{"compound": "RhAgF6", "space_group": "P-1", "method": "r2SCAN", "density-of-states mass of conduction electrons [m_e]": 3.5, "300 K effective density of conduction-band states N_C [per cm³]": 1.7e+20, "energy offset of the next same-spin conduction band [eV]": 0.04, "absolute energy difference between the majority- and minority-spin conduction band edges [eV]": 2.15, "m_h [m_e]": 2.5, "valence-band density-of-states effective mass [m_e]": 3.5}
{"compound": "Rb2LiCu3F12", "space_group": "R-3m", "method": "r2SCAN", "density-of-states mass of conduction electrons [m_e]": 13, "300 K effective density of conduction-band states N_C [per cm³]": 1.2e+21, "energy offset of the next same-spin conduction band [eV]": 0.06, "m_h [m_e]": 17, "valence-band density-of-states effective mass [m_e]": 11, "VB effective density of states at 300 K [per cm³]": 8.7e+20}